Computed values

1. TiTa₂Ru₄Al (P4/mmm): PET-MAD-S 1.6 (machine-learned potential) bulk modulus B 182 GPa
2. sodium trithiophosphate (Cmc2₁), neutral Oᵢ center, 32-atom host supercell: GW (G0W0 from r2SCAN) calculated largest spacing between adjacent energy levels near the Fermi level 5.093 eV, calculated electronic gap between occupied and empty levels 5.093 eV
3. Pd12CuSn6 (R-3), neutral Sn vacancy, 38-atom cell: HSE06 hybrid DFT density of states within about 0.4 eV of the Fermi energy 0.290 states/eV per atom
4. Ta2Ti3C5 (Immm), (010) surface, 6.5 Å film: HSE06 hybrid DFT density of states within about 0.2 eV of the Fermi energy 0.226 states/eV per atom
5. GaAl₅P₅As (P3m1), Zn_Al center (site 4 of 5), sublattice concentration 1/20: HSE06 hybrid DFT calculated largest spacing between adjacent energy levels near the Fermi level 1.965 eV, calculated electronic gap between occupied and empty levels 0.000 eV
6. Rb₂MnI₆ (Fm3̄m), neutral I_Mn center, 36-atom host supercell: r2SCAN+rVV10 M_tot per cell 10 Bohr magnetons, largest atomic spin magnetic moment 4.021 Bohr magnetons
7. V₃Ni (Pm3̄n), Mn_Ni center, sublattice concentration 1/8: r2SCAN meta-GGA energy of substitution 0.2 eV
8. Ba₂TiRuO₆ (Fm3̄m): AM05 atomic volume 13 A^3/atom
9. MgMnP (P4/nmm): PBEsol+DMFT long-time d-shell moment in the paramagnet (maximum over sites) 2.383 Bohr magnetons, max. instantaneous d moment 2.850 Bohr magnetons
10. triclinic bismuth tantalate, Li_Bi center (site 2 of 2), sublattice concentration 1/4: HSE06 hybrid DFT cell length a 5.354 Å, b-axis length 7.663 Å, cell length c 7.776 Å, mean dopant–neighbour distance over the 7 closest atoms 2.498 Å, ΔV/V (per-atom volumes) -4.321 %
11. PtSSe (C2/m), freestanding sheet, 3-layer: r2SCAN+D3(BJ) cleavage energy 0.4 J/m2
12. Ta4Al2CN (P-3m1): r2SCAN meta-GGA cell length a 3.015 Å, cell length c 14.22 Å
13. La5NS4 (R-3m), (010) surface, 7.9 Å film: r2SCAN+D3(BJ) density of states within about 0.2 eV of the Fermi energy 0.629 states/eV per atom
14. Sn4Si3Ge5 (Cm), Ga substituting for Sn (site 2 of 4), 12.5% Ga: r2SCAN meta-GGA density of states within about 0.4 eV of the Fermi energy 0.122 states/eV per atom
15. Nb3W5 (Im-3m), neutral W vacancy (next to 8 W), 32-atom cell, Nb-rich: HSE06 hybrid DFT (remark: doubtful: it includes the strain energy of another functional's geometry) energy of formation 5.8 eV
16. Cd4Se2STe (Cm): DFT-LDA atomic volume 28 A^3/atom